Compound & Space group & Functional & Energy of mixing from In2Ga3AlAs6 and In2Ga3AlSb6 in the Cm structure [meV/atom] \\
\hline
In2Ga3AlSb5As & Cm & DFT (PBEsol) & 14.27 \\